First-principles data

1. HoB12 (holmium boride) (Fm-3m, cubic), (001) facet, film 3.7 angstroms in thickness: DFT-PBEsol E_vac − EF 5.89 eV; vs lab value: HoB12 (phase not stated): work function = 4.43 eV (compact sample, effective value at 1900 K, thermionic emission)
2. Sr-Pt-Cu-Al compound SrPtCuAl5 (Imm2, orthorhombic), (010) facet, film 18.2 angstroms in thickness: BEEF-vdW E_vac − EF 4.07 eV
3. Mg-Sc-Ag compound Mg2Sc2Ag3 (R-3m, rhombohedral), (0001) facet, film 14.2 angstroms in thickness: HSE12s E_vac − EF 3.68 eV
4. Ba3Pd4Zn4 (I-43m), (001) surface, 7.9 Å film: r2SCAN-L E_vac − EF 3.65 eV
5. Mg-Cu-Zn compound MgCu6Zn6 (P6/mmm, hexagonal), (10-11) facet, film 11.4 angstroms in thickness: BEEF-vdW E_vac − EF 4.59 eV
6. Ti8C3N2 (110) surface (C2/m, monoclinic), film 5.1 angstroms in thickness: DFT-HSE06 E_vac − EF 3.40 eV
7. LaRuPdSi2 (I-4m2), (100) surface, 12.3 Å film: DFT-r2SCAN E_vac − EF 4.05 eV
8. U-Ru-Sn compound U2Ru2Sn (P4/mbm, tetragonal), (100) facet, film 3.7 angstroms in thickness: PBEsol+SOC E_vac − EF 3.26 eV
9. Sc-W compound ScW (P4/nmm, tetragonal), (101) facet, film 11.8 angstroms in thickness: DFT-r2SCAN E_vac − EF 3.91 eV
10. TaSnSe4 (C2/m), sheet, 2 layers: TASK (remark: doubtful) E_vac − EF 5.17 eV
11. W-Mo-Cr compound W2Mo8Cr (C2/m, monoclinic), (001) facet, film 13.4 angstroms in thickness: r2SCAN+rVV10 E_vac − EF 3.93 eV
12. CaCuAs (P-6m2), (11-20) surface, 6.1 Å film: DFT (LDA) E_vac − EF 3.95 eV
13. W-Ru-Zn compound WRu2Zn (P4/mmm, tetragonal), (110) facet, film 6.5 angstroms in thickness: vdW-DF3-opt1 E_vac − EF 5.09 eV
14. La3GeN (100) surface (P4/mbm, tetragonal), film 10.5 angstroms in thickness: r2SCAN+rVV10+SOC E_vac − EF 2.24 eV
15. V-Ni compound VNi, (110) surface slab, around 9 Å thick, {100} surface in the parent cubic setting: DFT-r2SCAN E_vac − EF 4.38 eV
16. Mg-Pd-Au compound Mg4Pd3Au (R-3m, rhombohedral), (11-20) facet, film 6.7 angstroms in thickness: DFT-r2SCAN E_vac − EF 4.11 eV
17. Ti-Au-Al compound Ti3AuAl2 (Cmmm, orthorhombic), (010) facet, film 5.9 angstroms in thickness: DFT-r2SCAN E_vac − EF 4.07 eV
18. Fe2Al, (0001) film, about 10 Å thick ({111} on the underlying cubic axes), with Cr for the outermost Fe: DFT-HSE06 (remark: doubtful) E_vac − EF 3.76 eV
19. Y-Ru-Ni compound Y4Ru3Ni, (100) surface slab, approximately 7 Å thick, {110} in cubic notation, with palladium replacing the outermost nickel: DFT-r2SCAN E_vac − EF 3.86 eV
20. Nb4GeSe8 (C2/m), sheet, 1 layer: vdW-DF2 E_vac − EF 5.67 eV
21. Mn-Fe-Ni compound Mn3Fe3Ni4 (P4/mmm, tetragonal), (110) facet, film 6.9 angstroms in thickness: DFT-r2SCAN (remark: doubtful) E_vac − EF 4.46 eV
22. Ba-Mg-Ga compound BaMgGa3, (100) surface slab, ~14 Å thick: DFT-PBEsol E_vac − EF 3.48 eV
23. USb (Fm-3m), (110) surface, 8.6 Å film: DFT (LDA) E_vac − EF 3.91 eV
24. CePd2Si2 (cerium palladium silicide) (I4/mmm, tetragonal), (100) facet, film 4.1 angstroms in thickness: HISS (remark: doubtful) E_vac − EF 4.11 eV
25. BaAgSi (barium silver silicide) (P6_3/mmc, hexagonal), (11-20) facet, film 10.9 angstroms in thickness: MS0 E_vac − EF 3.00 eV
26. Mn-Fe-Ni compound MnFe2Ni3 (C2/m, monoclinic), (100) facet, film 3.7 angstroms in thickness: DFT-r2SCAN E_vac − EF 4.02 eV
27. Ir-Co compound IrCo4 (I4/m, tetragonal), (101) facet, film 8.9 angstroms in thickness: DFT-r2SCAN E_vac − EF 4.53 eV
28. Nb-Ru compound Nb6Ru7 (R-3m, rhombohedral), (10-11) facet, film 8.7 angstroms in thickness: r2SCAN+SOC E_vac − EF 4.02 eV
29. TiTa2NbC4 (P4mm), (110) surface, 4.4 Å film: HSEsol (remark: doubtful) E_vac − EF 3.39 eV
30. Ca-Mg-Ag compound CaMg4Ag2 (P4_2/mnm, tetragonal), (001) facet, film 4.5 angstroms in thickness: DFT-HSE06 (remark: doubtful: the k-mesh, or the interpolation on it, may be too coarse) E_vac − EF 3.60 eV
31. LiVTiSe4 (lithium vanadium titanium selenide) (Cm, monoclinic), (010) facet, film 8.7 angstroms in thickness: DFT (LDA) E_vac − EF 5.13 eV
32. Ni-Al compound NiAl2 (I4/mmm, tetragonal), (100) facet, film 8.0 angstroms in thickness: HSE03 E_vac − EF 4.64 eV